Computed values

aqueous conversion of [TiO(C2H3O2)(OH)2(H2O)2]⁻ (distorted octahedral, singlet, ligand bound by 1 carboxyl O) to [TiO(C2H3O2)(OH)2]⁻ (tetrahedral, singlet, ligand bound by 1 carboxyl O), balanced by liquid water; ligand, in any protonation state: acetate / r2SCAN-D4/SMD//B3LYP-D4 with no outer waters (remark: not checked against measurements) / standard Gibbs energy change at 25 °C: -3.9 kJ/mol
a-SiO₂ (4.1 OH/nm²), bis(2,4-dimethylpentadienyl)ruthenium adsorbed, 1.45 nm² supercell / rev-vdW-DF2//r2SCAN+rVV10 (remark: not checked against measurements; one patch of a glass that a learned potential made; the slab has a lower form) / molecular adsorption energy (negative if bound): -1.14 eV
gas-phase electron-impact dissociative ionization YH₂(NH₂) + e⁻ → H⁺ + YH(NH₂) + 2e⁻ / PBE0-D3(BJ)//ωB97X-D3(BJ) (remark: not checked against measurements) / thermochemical threshold energy at 0 K: 16.54 eV
initially bare amorphous HfO₂ surface after substitution of 2 Cl for each of 0.8 O atoms per nm², reaction O(surface) + 2 HCl(g) → 2 Cl(surface) + H2O(g), 1.20 nm² surface cell / rev-vdW-DF2//r2SCAN+rVV10 (remark: not checked against measurements; one patch of a glass that a learned potential made) / mean reaction energy (from zero up to this coverage): -2.51 eV
VO(OH)⁺ + OH⁻ channel in the electron-impact ion-pair dissociation of gas-phase VO(OH)₂ / r2SCAN-D4//ωB97X-D3(BJ) (remark: not checked against measurements; an electronic state is unsure) / thermochemical threshold energy at 0 K: 11.24 eV
amorphous Si₂N₂O functionalized with NH₂ at 1.7/nm², OH at 3.4/nm² and NH at 3.4/nm², reaction O-H* + HfCp(NMe2)3 → O-Hf(C5H5)(NMe2)2* + HNMe2 (HfCp(NMe2)3 = (cyclopentadienyl)tris(dimethylamido)hafnium), surface cell area 1.18 nm², p = 10 Pa / transition-state theory on r2SCAN+rVV10 (remark: this method missed its lab check on sticking probabilities; its edge-sharing tetrahedra may be unusually reactive; one patch of a glass that a learned potential made; the slab has a lower form) / log10 of the net rate per site in s⁻¹, ignoring competing reactions (150 °C): 4.1 / log10 of the net rate per site in s⁻¹, ignoring competing reactions (250 °C): 4.1 / log10 of the net rate per site in s⁻¹, ignoring competing reactions (350 °C): 3.8 / log10 of the net rate per site in s⁻¹, ignoring competing reactions (450 °C): 3.1
anatase cell of 8 TiO₂ units with 1 of its titanium atoms replaced by germanium, sp. gr. P4̄2m, zero applied stress / r2SCAN+rVV10 (remark: not checked against measurements) / effective coordination number of Ge: 6 / largest displacement of Ge from its ideal site: 0.00 Å / largest displacement of O from its ideal site: 0.08 Å
non-crystalline In–Ga–Zn oxide with [In]:[Ga]:[Zn] = 2:2:1, O atom (bonded to 2 In and 1 Ga at 1.83 to 2.11 Å), non-defective cell, melt-quench realization 8 / r2SCAN meta-GGA (remark: such values missed their lab check; a learned potential made the glass) / quadrupole coupling C_Q of ¹⁷O: 6.11 MHz / field-gradient asymmetry η: 0.34
S at the Σ13 (320) symmetric tilt grain boundary about [001] in fcc Cu, 1 solute atom per 0.69 nm² / r2SCAN meta-GGA (remark: this method missed its lab check) / segregation energy from a substitutional site in bulk Cu (negative if bound) (most stable site): -0.88 eV
Pca2_1 ZrO₂ (100) slab in vacuum (5 cation layers), bulk P ∥ c, clean slab / HSE06 on r2SCAN+rVV10 geometries (remark: not checked against measurements; it may have no barrier to the lower form; only metastable; the k-mesh can miss a band edge) / electron affinity (from the bulk band edge, mean of both faces): 3.01 eV
layered Ruddlesden-Popper perovskite Sr₅Ti₄O₁₃, (001) film at +3% biaxial strain, space group Cmc21, the ideal Ruddlesden-Popper cell's axes a ≤ b, single domain at 0 K and fixed strain / DFT-LDA (remark: the same calculation in r2SCAN+rVV10 missed its lab check; the cell is polar, so this may be a frozen ferroelectric's response) / permittivity between fields of ±1 MV/cm (normal to the film): 29.2 / polarization induced by 1 MV/cm (normal to the film): 2.50 μC/cm² / energy density stored at 1 MV/cm (normal to the film): 1.25 J/cm³
the aqueous equilibrium [Al(H2O)6]³⁺ + CH3O3S⁻ ⇌ [Al(CH3O3S)(H2O)5]²⁺ + H2O, ligand, in any protonation state: methanesulfonate / r2SCAN-D4/SMD//B3LYP-D4 with no outer waters (remark: the same calculation in ωB97M-V/SMD missed its lab check; the method's mean absolute error on like measurements is 8.8 log units) / log10 of the binding constant at 25 °C: 4.9